Simulation summary

We ran r²SCAN on a Ta substitutional on Zr in zirconium diboride (ZrB2) (P6/mmm) (rich limits from the elemental reference phases or the onset of spontaneous vacancy formation, neglecting secondary compound phases) (remark: not checked against measurements; may not be converged with the cell's size) and found that its heat of solution of bulk tantalum at the Zr-rich limit is 1.01 eV and its heat of solution of bulk tantalum at the B-rich limit is -2.19 eV.
When atomic Rh incorporated interstitially in a-C:H ([H] = 36 at.%) (q = +1, EF = Eg/2 above the VBM, average of the lowest-energy sites of all cells) is calculated with PBEsol on r²SCAN geometries (remark: not checked against measurements; the glass is a bond-switching model; charge or spin leaves the guest in some cells; the glass settled further in some cells), the heat of solution relative to bulk Rh is 2.80 eV and the solution energy (atomic Rh reference) is -3.87 eV.
When Ar in an interstitial position in zirconium disilicide (ZrSi2) (Cmcm) (most stable position, referenced to gas-phase Ar) is calculated with RPBE on rescaled r²SCAN geometries (remark: not checked against measurements), the energy of solution ΔE_sol (ZPE not included) is 8.39 eV and the solution energy including r2SCAN zero-point energy is 8.44 eV.
We ran r²SCAN on an interstitial Ta atom in organosilicate glass (SiCOH) with 25% CH2 bridges (q = +2, EF = Eg/2 above the VBM, average of the lowest-energy sites of all cells) (remark: not checked against measurements; the glass is a bond-switching model) and found that its heat of solution relative to bulk Ta is 5.87 eV and its solution energy (atomic Ta reference) is -2.04 eV.
We ran RPBE on r²SCAN geometries on an Ir substitutional on Al in niobium trialuminide (NbAl3) (I4/mmm) (lowest of the nonequivalent sites, elemental-reference or zero-vacancy-energy bounds for the rich limits, equilibrium with other compounds disregarded) (remark: not checked against measurements) and found that its heat of solution of bulk iridium at the Nb-rich limit is -0.50 eV and its heat of solution of bulk iridium at the Al-rich limit is 0.05 eV.
We ran PBEsol on r²SCAN geometries on an In substitutional on Al in AlTiN2 (I41/amd) (chemically ordered alloy) (remark: not checked against measurements) and found that its solution energy of In relative to bulk In and bulk Al is 4.66 eV.
We ran optB86b-vdW on r²SCAN geometries on a K substitutional on Mo in dimolybdenum nitride (Mo2N) (I41/amd) (remark: not checked against measurements; the host's order may not be its lowest; the perfect host can distort, which makes this less sure) and found that its solution energy of K relative to bulk K and bulk Mo is 2.92 eV.
When a Sb substitutional on Ta in tantalum disilicide (TaSi2) (P6222) is calculated with optB86b-vdW on r²SCAN geometries (remark: not checked against measurements), the solution energy of Sb relative to bulk Sb and bulk Ta is 5.71 eV.
We ran PBEsol on r²SCAN geometries on a vanadium substitutional on Rh in rhodium aluminide (RhAl) (Pm-3m) (remark: not checked against measurements) and found that its solution energy of V relative to bulk V and bulk Rh is 2.23 eV.
We ran r²SCAN on one extra Mo atom in a BPSG network with three B and two P to every 14 Si (q = +1, EF = Eg/2 above the VBM, average of the lowest-energy sites of all cells) (remark: not checked against measurements; the glass is a bond-switching model) and found that its heat of solution relative to bulk Mo is 3.32 eV and its solution energy (atomic Mo reference) is -2.29 eV.
We ran RPBE on r²SCAN geometries on Sn in an interstitial position in ditungsten carbide (W2C) (P-31m) (remark: not checked against measurements; a lower, disordered structure isn't counted) and found that its dissolution energy of Sn, referenced to bulk Sn is 8.19 eV.
We ran optB86b-vdW on r²SCAN geometries on a Ti substitutional on W in tungsten carbide (WC) (P-6m2) (remark: not checked against measurements; may not be converged with the cell's size) and found that its solution energy of Ti relative to bulk Ti and bulk W is 0.07 eV.
We ran PBEsol on r²SCAN geometries on a K substitutional on Al in titanium trialuminide (TiAl3) (I4/mmm) (lowest-energy inequivalent site) (remark: not checked against measurements) and found that its solution energy of K relative to bulk K and bulk Al is 4.66 eV.
When a Mo substitutional on Ir in iridium monosilicide (IrSi) (Pnma) is calculated with r²SCAN (remark: not checked against measurements), the solution energy of Mo relative to bulk Mo and bulk Ir is 1.44 eV.
When interstitial Pd in IrO2 (P42/mnm) is calculated with PBEsol on r²SCAN geometries (remark: not checked against measurements), the dissolution energy of Pd, referenced to bulk Pd is 5.37 eV.
When V on Al's site in Ni2Al3 (P-3m1) (the lowest of the inequivalent sites) is calculated with PBEsol on r²SCAN geometries (remark: not checked against measurements), the solution energy of V relative to bulk V and bulk Al is 1.69 eV.